Calculated properties

According to DFT-r2SCAN, orthorhombic Ba3Ni2O5 (space group Cmmm) has a density of states within about 0.2 eV of the Fermi energy of 0.338 states/eV per atom, a spin polarization near E_F of -56.58 % and a max. atomic spin moment m_s of 0.458 μ_B.